First-principles data

Au$_{4}$In$_{3}$Sn$_{3}$ in No. 156 / r2SCAN+SOC / DOS within ~0.4 eV of E$_{F}$: 0.347 states/eV per atom
CsLaTe$_{2}$ in No. 166 / HSE06 / calculated direct band gap: 2.786 eV
Sr$_{2}$NiSi$_{3}$ in No. 25, Fe atom occupying a Ni lattice site (Fe$_\text{Ni}$), on 1 of 4 sublattice sites / r2SCAN+rVV10 / DOS within ~0.4 eV of E$_{F}$: 0.372 states/eV per atom / spin polarization near the Fermi level: -0.11 % / M$_{tot}$ per cell: 2.375 μ_B / maximum spin magnetic moment on a single atom: 2.605 μ_B
Sc2CrF8 in C2/m / r2SCAN+rVV10 / net spin moment: 0.36 Bohr magnetons per atom
InGe6Te8 in R-3, sheet, 2 layers / rev-vdW-DF2 / calculated band gap: 0.00 eV
TaIr (100) surface in No. 51, 20.6 Å thick / PBEsol / DOS within ~0.2 eV of E$_{F}$: 0.685 states/eV per atom
Sn$_{2}$Ge$_{11}$Si$_{3}$ in No. 6 / GFN1-xTB (tight binding) / G$_{H}$: 30.42 GPa / VRH Young's modulus: 79.60 GPa / ν$_{VRH}$: 0.308 / H$_{V}$ (empirical estimate): 4.593 GPa
Mg$_{2}$Pt$_{6}$B in No. 225 / r²SCAN / DOS within ~0.4 eV of E$_{F}$: 0.465 states/eV per atom
Ca$_{3}$MgIn (001) surface in No. 63, 8.2 Å thick / PET-OMAD-S (machine-learned potential) / surface energy γ: 0.55 J/m2
A15 Nb$_{3}$Ge in No. 223, Sc atom occupying a Ge lattice site (Sc$_\text{Ge}$), on 1 of 8 sublattice sites / BEEF-vdW / DOS within ~0.4 eV of E$_{F}$: 1.030 states/eV per atom
LaScNi$_{4}$ in No. 216, Hf atom occupying a Sc lattice site (Hf$_\text{Sc}$), on 1 of 4 sublattice sites / PBEsol / DOS within ~0.4 eV of E$_{F}$: 0.698 states/eV per atom
Li$_{6}$UO$_{6}$ in No. 166, Na atom occupying a Li lattice site (Na$_\text{Li}$), x_Na = 8.33% / PBEsol0 / calculated largest gap near E$_{F}$: 4.989 eV / calculated energy separation between the highest filled and lowest empty states: 4.989 eV